First-principles data

Task: estimate the PBEsol result for the Σ7 (321)[-111] symmetric tilt grain boundary in fcc Cu (pulled along its normal at 0 K with the lateral lattice held, 50-site bicrystal 4.4 Å across at its narrowest with boundaries 12 Å apart, 450 eV cutoff, strain counted from the clean bicrystal's length, tension positive).
Answer: normal stress σ at a strain of 0% -0.2 GPa, normal stress σ at a strain of 3% 5.6 GPa, normal stress σ at a strain of 6% 10.1 GPa, normal stress σ at a strain of 9% 13.7 GPa, normal stress σ at a strain of 12% 16.4 GPa and normal stress σ at a strain of 15% 17.4 GPa